DFT results

rocksalt PbS(110) surface, 12.5 Å film; DFT (r2SCAN); surface energy γ: 0.33 J m-2
ZrCoGe(001) surface [Pnma, #62], 14.3 Å film; DFT-PBEsol; density of states within about 0.2 eV of the Fermi energy: 0.874 states/eV per atom
Sc₂InN₃ [Pmmm, #47], neutral V_In, 24-atom cell; SOGGA11 (remark: doubtful: the moment doesn't fit the electron count, so bands are partly filled on this k-mesh); M_tot per cell: 2.625 Bohr magnetons; maximum atom-resolved spin moment: 0.342 Bohr magnetons
VMnAl₂ [P4/mmm, #123], Co_Mn, 1 in 8; DFT (r2SCAN) (remark: doubtful); density of states within about 0.4 eV of the Fermi energy: 0.528 states/eV per atom; spin polarization around the Fermi energy: -16.16 %; M_tot per cell: 20.22 Bohr magnetons; maximum atom-resolved spin moment: 2.836 Bohr magnetons
Ni₂Ag₂Cu₂Al₉ [P3m1, #156], Mg_Cu (site 2 of 2), 1 in 6; DFT (r2SCAN); substitutional energy: 1.76 eV
HfMoN [P4/nmm, #129]; DFT-PBEsol; density of states within about 0.2 eV of the Fermi energy: 0.398 states/eV per atom; isotropic shear modulus μ (Hill approximation): 155.9 GPa; E_VRH: 392.9 GPa; elastic modulus C11: 499.1 GPa; elastic modulus C12: 161.1 GPa; elastic modulus C13: 157.6 GPa
ZrSn2S4Se2 [C2/m], sheet, 2 layers; HISS; computed energy gap: 1.65 eV
A15 V3Sb [Pm-3n], In substituting for Sb, 1 in 8; DFT (r2SCAN); substitutional energy: 1.49 eV
CuCdAlTe3 [Cm], Mn substituting for Cu, 1 in 6; hybrid DFT (HSE06) (remark: doubtful: the moment doesn't fit the electron count, so bands are partly filled on this k-mesh); computed maximum bandgap in the neighbourhood of the Fermi energy: 1.373 eV; computed HOMO-LUMO gap: 0.000 eV; M_tot per cell: 4.749 Bohr magnetons; maximum atom-resolved spin moment: 4.581 Bohr magnetons
V₂PtSi₂ [P4/mbm, #127]; SevenNet-l3i5 (machine-learned potential); bulk modulus K: 199 GPa
beta-MoGe₂(100) surface, 9.9 Å film; DFT (r2SCAN); computed energy gap: 0.00 eV [experiment: bulk MoGe2 (phase not stated): band gap = 0 eV (metallic, no gap)]
Al5P2As2Sb [R3m], C substituting for P (site 1 of 2), 1 in 8; r2SCAN+rVV10 (remark: doubtful: the moment doesn't fit the electron count, so bands are partly filled on this k-mesh); M_tot per cell: 0.556 Bohr magnetons; maximum atom-resolved spin moment: 0.065 Bohr magnetons
Hf₃ZrN₃(11-20) surface [R3m, #160], 4.8 Å film; DFT (r2SCAN); electron work function: 3.43 eV
La₂Pt₂In(100) surface [P4/mbm, #127], 3.9 Å film; DFT-PBEsol (remark: doubtful); density of states within about 0.2 eV of the Fermi energy: 0.886 states/eV per atom
Mn₃Ir₃Co₃Pb₂Si [Imm2, #44]; DFT-PBEsol; formation energy: 0.04 eV per atom
Ti₄TaGe₃ [C2/c, #15], As_Ge (next to 2 Ge and 8 Ti), 1 in 12; hybrid DFT (HSE06); density of states within about 0.4 eV of the Fermi energy: 0.487 states/eV per atom